Rb2Cr2NpS6 in C2/m by r²SCAN => maximum local spin magnetic moment μ_spin within a sphere 3.05 Bohr magnetons
Ti2Rh5P in Pbam by r²SCAN => CIE L* 79, CIELAB a* 1, CIE b* -4, C* (CIELAB color) 4
zirconium cobalt silicide Zr₃Co₂Si₄ in C2/m, No. 12 by r²SCAN => Co–Si nearest-neighbor distance 2.25 Å, Zr–Si nearest-neighbor distance 2.73 Å
Y-Pt compound Y₃Pt₂ in R3̄, No. 148 by r²SCAN => Y 4d orbital occupancy per atom 2.0, occupied Y 4d band centre relative to E_F -2.39 eV, Pt 5d orbital occupancy per atom 9.0, occupied Pt 5d band centre relative to E_F -3.67 eV